MoZrN2 (11-20) surface (P-6m2, no. 187), 6.0 Å thick film by LDA → near-Fermi-level density of states (DOS, window half-width ≈ 0.2 eV) 0.918 states/eV per atom